Computed values

Task: estimate the r²SCAN result for Mg₂Cu₃ (Cmce).
Answer: computed bandgap 0.0 eV

Q: What does HSE06 give for Zn₃GeTe₂F₆ (C2)?
A: The computed bandgap is 3.0 eV.

Q: What does HSE06 give for perovskite SrHfS₃ (Pnma)?
A: The computed bandgap is 2.3 eV.

Q: What does r²SCAN give for ScHfCu₂ (P4/mmm)?
A: The computed bandgap is 0.0 eV.

Q: What does HSE06 give for PrAuSn (P63/mmc) (remark: 4f levels left out)?
A: The computed bandgap is 0.0 eV.

Q: What does r2SCAN+rVV10 give for KNbOBr₂Cl₂ (C2)?
A: The computed bandgap is 2.2 eV.

Task: estimate the r²SCAN result for Mg₁₄CdZnO₁₆ (P4/mmm).
Answer: computed bandgap 3.6 eV

Q: What does HSE06 give for LiTlCdSe₃ (Cm)?
A: The computed bandgap is 1.4 eV.